Crystal & Functional & Remark & σ(E_m,min) over sites, Cl single hop, q = +1 [eV] \\
\hline
Cl on O's site in amorphous InGaZnO4 of low density (5.53 g/cm³) & HISS & a learned potential made the glass; not checked against measurements; a lower hop is often missed; one hop doesn't show how mobile it is; the sites that gave a value needn't be typical & 0.54 \\